First-principles data

* AmNi$_2$GeP [I4mm, tetragonal]: r²SCAN n(Am 6d) per atom summed over filled states 2.4, n(Am 5f) per atom summed over filled states 6.6, occupied Am 5f band centre relative to E$_F$ -0.66 eV, n(Ni 3d) per atom summed over filled states 8.9, occupied Ni 3d band centre relative to E$_F$ -2.18 eV, n(Ge 4s) per atom summed over filled states 1.3